Crystal & System & Functional & Remark & Atoms-in-molecules (AIM) charge on C in the ground state [e] & Bader atomic charge q(C) in the core-hole final state, hole charge counted [e] & Change in adsorbate Bader electron population from the ground state to the core-hole state (overestimates electron transfer) \\
\hline
dehydrated a-SiO2 (strained, exposed Si sites, 1.4 free OH nm⁻²) & C atom (bonded to H and 2 N; C-N 1.31 to 1.37 Å) of intact adsorbed 1,2,4-triazole, θ = 0.69 nm⁻² & r2SCAN on r2SCAN+rVV10 geometries & one small patch, and a learned potential made the glass; the surface is metastable, as it has a lower form & 1.08 & -0.17 & 0.12 \\